Simulation summary

triclinic Ca2BrCl7 (P1, no. 1) by PET-MAD-S 1.6 (machine-learned potential) -> V/N 27.1 Å^3/atom